Calculations on Al2SeSBrCl [Pm] (1 + 1 superlattice) with mTASK yield an absorption edge at α = 10 μm⁻¹ of 6.697 eV, a 589 nm reflectivity of 8.487 %, a refractive index at 589 nm of 1.822, an extinction coefficient k at 589 nm of 0.000, a refractive index at 193 nm of 2.383 and an extinction coefficient k at 193 nm of 0.092.
With PBEsol, we obtain for TiW [Pm-3m, #221] a formation enthalpy of 0.07 eV/atom.